First-principles data

According to WC, InBNP (Pmc2_1, orthorhombic) has an electronic density of states near the Fermi level (within about 0.2 eV) of 0.092 states/eV per atom.
According to rVV10, Ni2PdZn3 (P4/mmm, tetragonal) has an electronic density of states near the Fermi level (within about 0.2 eV) of 0.448 states/eV per atom.
According to LAK, Nb4Ru3Mo2 (P-3m1) (remark: doubtful: the average over energy may be far from the value at the Fermi level itself, and can even change the other way) has an electronic density of states near the Fermi level (within about 0.2 eV) of 0.814 states/eV per atom.
At the r2SCAN meta-GGA level, CSi3 (Cm) shows an electronic density of states near the Fermi level (within about 0.2 eV) of 0.086 states/eV per atom.
At the HSE06 hybrid DFT level, VSiGe (P3212) shows an electronic density of states near the Fermi level (within about 0.2 eV) of 0.364 states/eV per atom.
At the r2SCAN meta-GGA level, ScPtIn (P-62m, hexagonal) shows an electronic density of states near the Fermi level (within about 0.2 eV) of 0.638 states/eV per atom.
According to rev-vdW-DF2, CuSiS3 (C2/m) has an electronic density of states near the Fermi level (within about 0.2 eV) of 0.569 states/eV per atom, a spin polarization near EF of -19.15 % and a largest local spin magnetic moment μ_spin of 0.132 Bohr magnetons.
According to GGA-PBEsol, La3RuZn2 (P4/mmm) (-2.4% biaxial strain in the (001) plane) has an electronic density of states near the Fermi level (within about 0.2 eV) of 0.974 states/eV per atom, an energy relative to the unstrained structure of 3.968 meV per atom and an average in-plane normal stress (+ tensile, − compressive) of -1.201 GPa.
At the optB88-vdW level, LaPdZnPb2 (I-4m2, tetragonal) shows an electronic density of states near the Fermi level (within about 0.2 eV) of 0.316 states/eV per atom.
According to AM05, TiPtCuIn (F-43m, cubic) (lattice parameters set to TiNiCuIn values) has an electronic density of states near the Fermi level (within about 0.2 eV) of 0.358 states/eV per atom and an average band velocity magnitude at EF of 2.858 10⁵ m/s.
According to HSE06 hybrid DFT, CsVP2 (Fd-3m, cubic) has an electronic density of states near the Fermi level (within about 0.2 eV) of 0.349 states/eV per atom, a VRH shear modulus G of 5.34 GPa, an E_VRH of 15.47 GPa, an elastic modulus C11 of 53.83 GPa, an elastic modulus C12 of 48.62 GPa and an elastic modulus C44 of 8.59 GPa.
At the optB88-vdW level, Cu4SiP (R-3m) shows an electronic density of states near the Fermi level (within about 0.2 eV) of 0.394 states/eV per atom.